Calculated properties

Calculations on tetragonal Ru2NiRhAl2 (P4mm) (P = 5 GPa) with DFT (LDA) yield an average DOS within approximately ±0.4 eV of the Fermi level of 0.873 states/eV per atom. Calculations on orthorhombic Ni2In (Cmcm) with PBEsol+DMFT yield a largest persistent d-electron local moment in the paramagnet of 0.114 μ_B, a maximum instantaneous local moment of a d shell of 0.988 μ_B and a QP mass enhancement of 1.582. Calculations on orthorhombic TiWB2 (Amm2) with DFT-PBEsol yield an enthalpy of formation of -0.84 eV atom⁻¹. Calculations on double perovskite Ba2LuRuO6 with optPBE-vdW yield a net magnetization of 0.30 μB/atom. Calculations on Sc2GeSe (P3m1) with OFR2 yield an average DOS within approximately ±0.2 eV of the Fermi level of 0.533 states/eV per atom. With DFT-PBEsol, we obtain for orthorhombic CaCePd2As2 (Pmma) (uniaxial ε_[001] = -2.4%, ε_⊥ = 0) a calculated energy gap of 0.00 eV. Calculations on L12 TaRh3 (Pm-3m) with DFT-HSE06 yield an average DOS within approximately ±0.2 eV of the Fermi level of 0.316 states/eV per atom and a mean magnitude of the group velocity on the Fermi surface of 7.688 10⁵ m/s. Calculations on orthorhombic Pt3AgCu4 (Pmm2) (ε_[010] = -2%, uniaxial) with DFT-r2SCAN yield a distance from Cu to its farthest first-shell neighbor of 2.874 angstrom and a strain averaged over the two transverse directions of 0.857 %. With DFT-HSE06, we obtain for a nanosheet of ordered W0.5Mo0.5S1.5Se0.5 (-1% in-plane uniaxial strain perpendicular to the shortest lattice vector) (remark: without LO-TO splitting) a top zone-centre optical mode of 463 cm^-1. With v2-sregTM, we obtain for Co3AgAu3 (I4mm) a calculated energy gap of 0.00 eV. Calculations on NbNO5 (P4/nmm) with sX-LDA yield a calculated direct band gap of 4.182 eV. Calculations on orthorhombic RuN2 (ruthenium dinitride) (Pnnm) with DFT-PBEsol yield a cell volume per atom of 8.8 Å³ per atom. With DFT-PBEsol, we obtain for RuGe2 (P4/mmm) (on the lattice of RuSi2) an average DOS within approximately ±0.2 eV of the Fermi level of 0.310 states/eV per atom, a Hill-averaged shear modulus G_H of 75.49 GPa, an E_Hill of 206.1 GPa, an elastic tensor component C11 of 417.6 GPa, an elastic tensor component C12 of 127.9 GPa and an elastic tensor component C13 of 174.3 GPa. Calculations on tetragonal Sr2CuO2ClI (I4mm) with DFT-PBEsol yield a cell volume per atom of 20.0 Å³ per atom. With DFT-r2SCAN, we obtain for tetragonal BaCu2Ga2 (P4/nmm) an average DOS within approximately ±0.2 eV of the Fermi level of 0.458 states/eV per atom. Calculations on hexagonal Fe2GaC (P-6m2) ((10-10) biaxial strain, ε = -3%) with DFT-HSE06 yield an average DOS within approximately ±0.4 eV of the Fermi level of 0.236 states/eV per atom and a maximum site-projected spin moment of 1.917 μ_B. With HSE12, we obtain for orthorhombic KAgO2 (Pmmm) an electron effective mass m* of 0.73 m₀. With evGW@r2SCAN, we obtain for monoclinic AuCl3 (gold(III) chloride) (P2_1/c) a strong-absorption onset (α = 10 μm⁻¹) of 4.267 eV, a R at 589 nm of 12.08 %, a real refractive index (589 nm) of 2.066, an extinction coefficient k at 589 nm of 0.000, a real refractive index (193 nm) of 2.862 and an extinction coefficient k at 193 nm of 0.888. With N12, we obtain for C14H18Br2At2N2 (P-1) a calculated energy gap of 2.32 eV. With DFT-PBEsol, we obtain for Sn3GeSi2 (C2221) (remark: doubtful: it relaxed to a cell whose proportions differ from the given one's by over 8%) an enthalpy of formation of 0.11 eV atom⁻¹. Calculations on rhombohedral SnPb4Se5 (R-3m) (ε_[1-100] = +2.4%, uniaxial) with DFT-r2SCAN yield a strain averaged over the two transverse directions of -0.719 %. Calculations on monoclinic ordered HgSe0.75S0.25 (Cc) with r2SCAN+D3(BJ) yield a strong-absorption onset (α = 10 μm⁻¹) of 2.363 eV, a real refractive index (589 nm) of 3.553, a real refractive index (193 nm) of 1.224 and an extinction coefficient k at 193 nm of 1.905. Calculations on SrNiRuGe2 (I-4m2) (-1.6% biaxial strain in the (100) plane) with DFT-PBEsol yield an average DOS within approximately ±0.2 eV of the Fermi level of 0.395 states/eV per atom, a total energy per atom referenced to zero strain of 4.712 meV/atom and a mean in-plane stress (negative in compression) of -2.577 GPa. With DFT-HSE06, we obtain for monoclinic ordered Mg0.5Zn0.25Cd0.25Se0.25Te0.75 (Pm) an electron effective mass m* of 0.16 m₀. With DFT-r2SCAN, we obtain for Hf3Ni4Ge4 (Immm) an enthalpy of formation of -0.70 eV atom⁻¹. With DFT-r2SCAN, we obtain for monoclinic BaAs3 (C2/m) (ε_[001] = -2%, uniaxial) a cell volume per atom of 27.8 Å³ per atom. With DFT-r2SCAN, we obtain for hexagonal Lu2CN2O2 (P6_3/mmc) a density ρ of 7.591 g/cc, a mean nearest-neighbor separation of 1.771 angstrom, a lattice parameter along the a axis of 3.625 angstrom, a c of 16.22 angstrom and a mean distance between the lutetium site and the 3 closest atoms of 2.177 angstrom. Calculations on monoclinic PbSi6CGe6 (Cm) (+1% biaxial strain parallel to (001), zero out-of-plane strain) with BEEF-vdW yield a calculated energy gap of 0.00 eV. With MS0, we obtain for hexagonal AsS2 (P6_3/mmc) (remark: doubtful: it includes the strain energy of another functional's geometry) an enthalpy of formation of 0.41 eV atom⁻¹. Calculations on Cs2CrBr6 (Fm-3m) (+3% uniaxial strain along [110], other dimensions held) with DFT-r2SCAN yield a mean nearest-neighbor separation of 2.790 angstrom, a shortest Cr–neighbor distance in the first coordination shell of 2.500 angstrom and a distance from Cr to its farthest first-shell neighbor of 2.505 angstrom. Calculations on orthorhombic Ce2N2Cl5 (Cmmm) (P = 1 GPa) with DFT-r2SCAN yield a lattice parameter along the a axis of 8.402 angstrom, a unit cell dimension b of 13.78 angstrom, a c of 4.038 angstrom, a density ρ of 3.449 g/cc, a mean nearest-neighbor separation of 2.445 angstrom and a shortest Ce–neighbor distance in the first coordination shell of 2.019 angstrom. With optB88-vdW, we obtain for UCaO4 (R-3m) a calculated direct band gap of 2.353 eV.